Simulation summary

HISS run on SrMg2Pt intermetallic (space group R3m, No. 160), (11-20) facet, 13.8 Å thick film finished: workfunction = 3.07 eV
LAK run on Fe4Pt5Pd intermetallic (space group P4/mmm, No. 123) finished: density of electronic states g(E) within roughly 0.4 eV on either side of the Fermi level = 0.622 states/eV per atom, electron spin polarization in an energy window around E_F = -51.26 %, maximum atom-resolved spin moment = 3.363 μ_B
EAM (force field) run on Ag5PdAl intermetallic (space group P1, No. 1) finished: S-wave velocity of the polycrystalline material = 1.887 km/s, Debye temperature Θ_D from the average sound velocity = 248.2 K
HISS run on potassium monophosphide (space group P212121, No. 19) finished: calculated E_g^dir = 2.047 eV
HSE06 run on manganese iron silicide MnFeSi (space group P-62m, No. 189) finished: net magnetization = 1.75 μB/atom
BEEF-vdW run on Mn2IrGa intermetallic (space group P4/mmm, No. 123), substitutional germanium impurity at the gallium site (Ge_{Ga}), substituted fraction x = 1/8 (remark: not the ground state) finished: total magnetic moment per cell = 42.05 μ_B, maximum atom-resolved spin moment = 2.493 μ_B
rev-vdW-DF2 run on Ti5O2, (001) film, about 8 Å thick, with Hf for the outermost Ti finished: workfunction = 3.02 eV
LDA run on B3PAsSb (space group Cm), (010) surface, 6.8 Å film finished: calculated VBM–CBM gap = 0.49 eV